Simulation summary

LAK on r²SCAN geometries run on amorphous InGaZnO4 of low density (5.53 g/cm³), O atom (bonded to 2 In and 2 Zn; 3.85 Å from the defect) at an O vacancy (charge 0; the missing O was bonded to 3 In and 1 Ga; nearest metals In at 2.2 Å, Ga at 2.2 Å, In at 2.4 Å, In at 2.8 Å and In at 3.0 Å) (remark: such values missed their lab check; a learned potential made the glass) finished: ¹⁷O quadrupole coupling C_Q (eQV_zz/h) = -3.33 MHz